Within r2SCAN on r2SCAN+rVV10 geometries, a free-standing (010) film of 8 cation layers cut from brookite (Pbca) TiO2 (indexed on a 9.2 × 5.4 × 5.1 Å cell, bare) (remark: not checked against measurements; these methods wrongly put other TiO2 phases below rutile) is found to have an energy with the rutile-structured bulk (P42/mnm) taken as zero of 165.3 meV per cation and a bulk energy of the corresponding polymorph with respect to rutile (P42/mnm) of -28.7 meV per cation.